{"compound": "hydroxylated α-cristobalite SiO2(101) (single silanols, 4.9 OH/nm²)", "system": "C atom (in C6H21HfN3O4Ta; bonded to 3 H and N; one of 6 alike) of the adsorbed product of the step Ta-O-H* + Hf(NMe2)4 → Ta-O-Hf(NMe2)3* + HNMe2 (earlier: TaCl5 binds at O-H and loses Cl as HCl, then H2O replaces the grafted group's Cl with OH, releasing HCl (four times)), coverage 0.61 per nm²", "method": "r2SCAN ΔSCF on r2SCAN+rVV10 geometries", "remark": "not checked against measurements; the product may have lower forms", "C 1s binding energy shift relative to C bonded to 3 H and one N in gas-phase TDMAH [eV]": -0.38, "initial-state contribution to the C 1s core-level shift relative to C bonded to 3 H and N in gas-phase Hf(NMe2)4 [eV]": 0.51, "final-state contribution to the C 1s binding energy shift relative to C bonded to 3 H and N in gas-phase Hf(NMe2)4 [eV]": -0.89}
{"compound": "OH/H-terminated Si(100)-(2×1) (one of each per dimer, all OH on the same side of the dimer row)", "system": "C atom (in C12H33HfN4; bonded to 3 H and C; C-C 1.51 Å) of reacted Hf(NEtMe)4 (turned into C12H33HfN4 (with H from the slab, on O)), coverage 0.42 per nm²", "method": "HSE06 ΔSCF on r2SCAN+rVV10 geometries", "remark": "not checked against measurements; other products may be lower", "C 1s BE shift referenced to C attached to 3 H and one C in TEMAHf vapor [eV]": -0.35}
{"compound": "HfO2(-111) (monoclinic, hydroxylated, 2.3 terminal OH nm⁻² + 2.3 bridging OH nm⁻²)", "system": "C atom (bonded to 3 H and O) of intact adsorbed MeOH, coverage 0.76 per nm²", "method": "r2SCAN ΔSCF on r2SCAN+rVV10 geometries", "remark": "not checked against measurements", "BE(C 1s) − BE(1s of C bonded to 3 H and O in gaseous MeOH) [eV]": -0.93, "initial-state part of the C 1s shift (relative to C bonded to 3 H and O in gaseous MeOH) [eV]": 0.54, "final-state (screening) part of the C 1s shift (relative to C bonded to 3 H and O in gaseous MeOH) [eV]": -1.47}
{"compound": "bare AlN(10-10)", "system": "C atom (in C3H9Si; bonded to 3 H and Si, and to Al of the surface) of reacted SiMe4 (split into C3H9Si (on Al and N) and CH3 (on Al)), coverage 1.08 per nm²", "method": "r2SCAN ΔSCF on r2SCAN+rVV10 geometries", "remark": "not checked against measurements; other products may be lower", "core-level C 1s binding-energy shift (relative to C bonded to 3 H and Si in gaseous SiMe4) [eV]": 0.09, "initial-state part of the C 1s shift (relative to C bonded to 3 H and Si in gaseous SiMe4) [eV]": 1.63, "final-state (screening) part of the C 1s shift (relative to C bonded to 3 H and Si in gaseous SiMe4) [eV]": -1.54}
{"compound": "GaAs(110) (clean surface)", "system": "C atom (bonded to H and 2 C) of intact adsorbed acetylacetone (enol), coverage 0.74 per nm²", "method": "HSE06 ΔSCF on r2SCAN+rVV10 geometries", "remark": "not checked against measurements; less sure, as electrons probably drifted into a level that the hole pulls down", "ΔE_B(C 1s) relative to gas-phase acacH (C bonded to H and 2 C) [eV]": -0.04}
{"compound": "clean NiSi(010) (Pnma setting, b the shortest axis)", "system": "C atom (bonded to 3 H and Al, and to Ni of the surface) of intact adsorbed AlMe2Cl, coverage 0.89 per nm²", "method": "r2SCAN ΔSCF on r2SCAN+rVV10 geometries", "remark": "not checked against measurements; the thin slab distorts; the surface is metastable, as it has a lower form; at best metastable, as a reacted form is lower", "C 1s core-electron binding energy shift (ΔCEBE) relative to C attached to 3 H and Al in an isolated (CH3)2AlCl molecule, once the adsorbate-free surface's work function is added [eV]": -1.60, "initial-state part of the C 1s shift (relative to C bonded to 3 H and Al in gaseous AlMe2Cl, after adding the adsorbate-free surface's work function) [eV]": 0.94, "final-state (screening) part of the C 1s shift (relative to C bonded to 3 H and Al in gaseous AlMe2Cl, after adding the adsorbate-free surface's work function) [eV]": -2.54}
{"compound": "clean Cu(111)", "system": "C atom (bonded to 2 H and 2 C; one of 2 alike) of intact adsorbed BuSH, coverage 1.14 per nm²", "method": "PBEsol ΔSCF on r2SCAN+rVV10 geometries", "remark": "not checked against measurements; the hole is probably overscreened in this small cell", "core-level C 1s binding-energy shift (relative to C bonded to 2 H and 2 C in gaseous BuSH, 1.52 and 1.53 Å from its heavy neighbours, after adding the adsorbate-free surface's work function) [eV]": -0.93}
{"compound": "NiAl(110) (clean surface)", "system": "C atom (bonded to 2 H, O and C; one of 4 alike) of intact adsorbed Si(OEt)4, coverage 1.08 per nm²", "method": "PBEsol ΔSCF on r2SCAN+rVV10 geometries", "remark": "not checked against measurements; partly dissociated, with a bond stretched by over 18%; the hole is probably overscreened in this small cell", "core-level C 1s binding-energy shift (relative to C bonded to 2 H, O and C in gaseous Si(OEt)4, after adding the adsorbate-free surface's work function) [eV]": -0.44}
{"compound": "hydroxylated α-Al2O3(0001) surface with 15.3 bridging OH groups per nm²", "system": "C atom (in C4H10Ga; bonded to 3 H and C; one of 2 alike) of the adsorbed product of the step O-H* + GaEt3 → O-GaEt2* + C2H6, coverage 0.73 per nm²", "method": "PBEsol ΔSCF on r2SCAN+rVV10 geometries", "remark": "not checked against measurements; the product may have lower forms", "C 1s core-level shift with respect to C bound to 3 H and one C in gas-phase triethylgallium [eV]": -1.60}
{"compound": "Mo(110)-(2×1) with 0.5 ML of O in threefold hollow sites", "system": "C atom (in C4H10Al; bonded to 2 H, C and Al; one of 2 alike) of reacted AlEt3 (split into C4H10Al (on O) and C2H5 (on Mo)), coverage 0.89 per nm²", "method": "PBEsol ΔSCF on r2SCAN+rVV10 geometries", "remark": "not checked against measurements; other products may be lower", "core-level C 1s binding-energy shift (relative to C bonded to 2 H, C and Al in gaseous AlEt3, after adding the adsorbate-free surface's work function) [eV]": -1.08}
{"compound": "SiO2 on the polar faces of 4H-SiC (model 3)", "system": "C atom (bonded to 3 Si at 1.78 to 1.79 Å; 0.0 Å from the defect's centre; 0.8 Å into the 4H-SiC from the interface at the C face (000-1) of 4H-SiC) at a C dangling bond (backed by three Si) (charge -1; 0.8 Å into the 4H-SiC from the interface at the C face (000-1) of 4H-SiC) in a stack", "method": "HSE06 ΔSCF", "remark": "atoms' shifts narrowly missed their lab check; one small model of the interface", "ΔE_B(C 1s) relative to the mean E_B inside the 4H-SiC without the defect [eV]": -2.34}
{"compound": "4H-SiC", "space_group": "P63mc", "system": "F on C's site next to a vacancy of C, 4H polytype, charge +1, on the C site with 4 Si at 1.89 Å and the C site with 4 Si at 1.88 to 1.90 Å, atom: C with 4 Si at 1.89 to 1.96 Å, 2.9 Å from the defect", "method": "HSE06 ΔSCF on r2SCAN geometries", "remark": "such values missed their lab check", "C 1s core-level shift relative to the same site in the perfect crystal [eV]": 0.59, "C 1s core-level binding energy shift relative to the average over C sites in the perfect crystal [eV]": 0.62}
{"compound": "clean Co(0001)", "system": "C atom (in C2H5; bonded to 3 H and C, and to Co of the surface) of reacted EtI (split into C2H5 (on Co) and I (on Co)), coverage 1.19 per nm²", "method": "PBEsol ΔSCF on r2SCAN+rVV10 geometries", "remark": "not checked against measurements; other products may be lower", "core-level C 1s binding-energy shift (relative to C bonded to 3 H and C in gaseous EtI, after adding the adsorbate-free surface's work function) [eV]": -1.32}
{"compound": "clean Ir(111)", "system": "C atom (bonded to H and 2 C, and to Ir of the surface; one of 2 alike) of intact adsorbed MgCp2, coverage 0.98 per nm²", "method": "PBEsol ΔSCF on r2SCAN+rVV10 geometries", "remark": "not checked against measurements; partly dissociated, with a bond stretched by over 18%", "core-level C 1s binding-energy shift (relative to C bonded to H, 2 C and Mg in gaseous MgCp2, after adding the adsorbate-free surface's work function) [eV]": -0.37}
{"compound": "clean Ru(0001)", "system": "C atom (in C14H16Ru; bonded to 2 H and 2 C; one of 2 alike) of reacted Ru(EtCp)2 (split into C14H16Ru (on Ru) and 2 × H (on Ru)), coverage 0.99 per nm²", "method": "RPBE ΔSCF on r2SCAN+rVV10 geometries", "remark": "not checked against measurements; other products may be lower; the hole is probably overscreened in this small cell; a charge-transfer final state, so the main line may lie higher", "core-level C 1s binding-energy shift (relative to C bonded to 2 H and 2 C in gaseous Ru(EtCp)2, after adding the adsorbate-free surface's work function) [eV]": 0.22}
{"compound": "adsorbate-free CoSi2(111) cut to expose an intact Si-Co-Si sandwich layer", "system": "C atom (in C2H8NSi; bonded to 3 H and N; one of 2 alike) of reacted SiH3(NMe2) (split into C2H8NSi (on Co and Si) and H (on Co and Si)), coverage 0.91 per nm²", "method": "RPBE ΔSCF on r2SCAN+rVV10 geometries", "remark": "not checked against measurements; other products may be lower", "core-level C 1s binding-energy shift (relative to C bonded to 3 H and N in gaseous SiH3(NMe2), after adding the adsorbate-free surface's work function) [eV]": -0.78}
{"compound": "clean a-InGaZnO4 slab", "system": "C atom (in C2H5S; bonded to 2 H, C and S) of reacted EtSH (split into C2H5S (on Zn) and H (on O)), coverage 0.86 per nm²", "method": "PBEsol ΔSCF on r2SCAN+rVV10 geometries", "remark": "not checked against measurements; one small patch, and a learned potential made the glass; other products may be lower", "core-level C 1s binding-energy shift (relative to C bonded to 2 H, C and S in gaseous EtSH) [eV]": -0.53}
{"compound": "C", "space_group": "Fd-3m", "system": "V_{C}–Si_{C} complex, charge -2, atom: C with 3 C at 1.51 to 1.55 Å and 1 Si at 1.96 Å, 2.0 Å from the defect", "method": "PBEsol ΔSCF on r2SCAN geometries", "remark": "such values missed their lab check", "C 1s core-level binding energy shift from the defect-free crystal [eV]": -3.38}
{"compound": "β-Si3N4(0001) with 6.0 NH2 and 6.0 NH per nm²", "system": "C atom (in C2H6ClSi; bonded to 3 H and Si; one of 2 alike) of the adsorbed product of the step N-H* + SiMe3Cl → N-SiMe2Cl* + CH4, coverage 0.67 per nm²", "method": "PBEsol ΔSCF on r2SCAN+rVV10 geometries", "remark": "not checked against measurements; the product may have lower forms", "C 1s core-electron binding energy shift (ΔCEBE) from the C site with 3 H and one Si as bonded neighbours in an isolated SiMe3Cl molecule [eV]": -1.67}
{"compound": "TiN(100) (clean surface)", "system": "C atom (bonded to 3 H and In; one of 3 alike) of intact adsorbed InMe3, coverage 0.86 per nm²", "method": "RPBE ΔSCF on r2SCAN+rVV10 geometries", "remark": "not checked against measurements; the hole is probably overscreened in this small cell", "C 1s binding energy shift with respect to C bound to 3 H and one In in gaseous trimethylindium after addition of the adsorbate-free substrate's work function [eV]": -2.21}
{"compound": "MgO(100) (clean surface)", "system": "C atom (bonded to 3 H and O) of intact adsorbed MeOH, coverage 0.71 per nm²", "method": "PBEsol ΔSCF on r2SCAN+rVV10 geometries", "remark": "not checked against measurements", "BE(C 1s) − BE(1s of C bonded to 3 H and O in gaseous MeOH) [eV]": -1.19}
{"compound": "bare W(110)", "system": "C atom (in C6H5CoO; bonded to H, 2 C and Co; one of 5 alike) of the adsorbed product of the step CoCp(CO)2 → Co(C5H5)(CO)* + CO*, coverage 0.88 per nm²", "method": "RPBE ΔSCF on r2SCAN+rVV10 geometries", "remark": "not checked against measurements; the product may have lower forms", "core-level C 1s binding-energy shift (relative to C bonded to H, 2 C and Co in gaseous CoCp(CO)2, after adding the adsorbate-free surface's work function) [eV]": -1.51}
{"compound": "RuAl(110) (clean surface)", "system": "C atom (in CH3; bonded to 3 H, and to 2 Ru and Al of the surface) of reacted ZnMe2 (split into CH3Zn (on Ru) and CH3 (on Al and Ru)), coverage 1.00 per nm²", "method": "PBEsol ΔSCF on r2SCAN+rVV10 geometries", "remark": "not checked against measurements; other products may be lower", "core-level C 1s binding-energy shift (relative to C bonded to 3 H and Zn in gaseous ZnMe2, after adding the adsorbate-free surface's work function) [eV]": -0.74}
{"compound": "bare C54-TiSi2(001)", "system": "C atom (bonded to 3 H and Pt; one of 2 alike) of intact adsorbed Pt(MeCp)Me3, coverage 0.64 per nm²", "method": "r2SCAN ΔSCF on r2SCAN+rVV10 geometries", "remark": "not checked against measurements; the thin slab distorts; the surface is metastable, as it has a lower form; partly dissociated, with a bond stretched by over 18%; at best metastable, as a reacted form is lower", "C 1s binding energy shift relative to C bonded to 3 H and Pt in gas-phase MeCpPtMe3, with the work function of the adsorbate-free surface added [eV]": -2.34, "initial-state part of the C 1s shift (relative to C bonded to 3 H and Pt in gaseous Pt(MeCp)Me3, after adding the adsorbate-free surface's work function) [eV]": -0.13, "final-state (screening) part of the C 1s shift (relative to C bonded to 3 H and Pt in gaseous Pt(MeCp)Me3, after adding the adsorbate-free surface's work function) [eV]": -2.21}
{"compound": "bare monoclinic ZrO2(-111)", "system": "C atom (bonded to 3 H and C; one of 2 alike) of intact adsorbed Ru(EtCp)2, coverage 0.75 per nm²", "method": "PBEsol ΔSCF on r2SCAN+rVV10 geometries", "remark": "not checked against measurements", "core-level C 1s binding-energy shift (relative to C bonded to 3 H and C in gaseous Ru(EtCp)2) [eV]": -0.29}